Calculated properties

| Formula | Space group | System | Functional | Mean distance to the closest neighbouring atom [Å] | Vertical distance between the film's topmost and bottommost nuclei [Å] | min. internuclear distance [Å] |
|---|---|---|---|---|---|---|
| yttrium nickel borocarbide (YNi2B2C) | I4/mmm, no. 139 | (100) slab, slab thickness = 7.0 Å | r2SCAN meta-GGA | 1.825 | 5.470 | 1.453 |